Within DFT-r2SCAN, Ta diffusion along the coincidence interface of Cu(111) with Si-terminated 3C-SiC(111) (matched at 13:9 surface cells, rotated by 13.9°, SiC strained by -1.4% and -1.4%) (remark: this method missed its lab check; an idealized interface) is found to have a migration barrier of the pair of substitutional Ta and a vacancy on Cu sites (along [-101]) of 2.13 eV and a migration barrier of the pair of substitutional Ta and a vacancy on Cu sites (along [1-21]) of 2.13 eV.